At the BLYP level, orthorhombic NiPdPtFe in Pmmm shows a magnetic moment per atom of 1.14 μ_B/atom.
According to DFT-PBE, monoclinic CrV₃O₈ in C2/m (+3% biaxial strain in the (100) plane) has a magnetic moment per atom of 0.42 μ_B/atom.